[r²SCAN] La₁₀Si₈O₃ (P6/mmm): ħω_p = 1.93 eV, rms electron group velocity at EF = 2.61 ×10⁵ m/s, electrical resistivity times electron MFP = 37.8 ×10⁻¹⁶ Ω m², ħω_p,min = 1.71 eV, max. plasma freq. = 2.31 eV, resistivity × MFP along the best axis = 32.3 ×10⁻¹⁶ Ω m²